r²SCAN+rVV10 gives the reaction O-Al(OMe)2* + H2O → O-Al(OH)(OMe)* + MeOH (co-reactant's ligand exchange; following O-H* + Al(OMe)3 → O-Al(OMe)2* + MeOH; the grafted Al is bonded to one O and one OH of the surface) on hydroxylated α-cristobalite SiO2(101) (single silanols, 4.9 OH/nm²) (1.63 nm² supercell) a zero-point correction to the activation barrier (from the adsorbed state) of -0.09 eV, a zero-point correction to the transition-state energy (relative to the separated reactants) of -0.01 eV, a zero-point correction to the adsorption energy before reaction of 0.08 eV and a zero-point correction to the reaction energy (from the separated reactants to the separated products) of 0.04 eV.
r²SCAN+rVV10 gives the reaction PH3(g) + CH3* → PH2* + CH4(g) (exchange with a surface group; the molecule's H atom bonds to the surface group's C atom, and the rest of the molecule stays on the surface) at a surface Ga atom on otherwise clean A-face GaAs(111) in the 2×2 reconstruction (neighbouring As atom carrying H, lateral cell area 1.66 nm²) a zero-point correction to the activation barrier (from the adsorbed state) of -0.08 eV, a zero-point correction to the transition-state energy (relative to the separated reactants) of -0.02 eV, a zero-point correction to the adsorption energy before reaction of 0.07 eV and a zero-point correction to the reaction energy (from the separated reactants to the separated products) of 0.06 eV.
r²SCAN+rVV10 predicts that the reaction N2H4 → NHNH2* + H* (dissociative adsorption) on adsorbate-free GaN(10-10) (0.99 nm² surface cell) has a zero-point correction to the activation barrier (from the adsorbed state) of -0.13 eV, a zero-point correction to the transition-state energy (relative to the separated reactants) of -0.05 eV, a zero-point correction to the adsorption energy before reaction of 0.08 eV and a zero-point correction to the reaction energy (from the separated reactants to the product) of 0.07 eV.
r²SCAN+rVV10 gives the reaction Si-H* + Mn(iPr-amd)2 → Si-Mn(iPr-amd)* + HiPr-amd (ligand exchange on a hydrogen-ended surface; iPr-amd = N,N'-diisopropylacetamidinato) on H-covered Si(100)-(2×1) at 1 ML (one H per dimer atom) (1.18 nm² surface cell) (remark: crowded by its periodic images) a zero-point correction to the activation barrier (from the adsorbed state) of -0.06 eV and a zero-point correction to the transition-state energy (relative to the separated reactants) of -0.07 eV.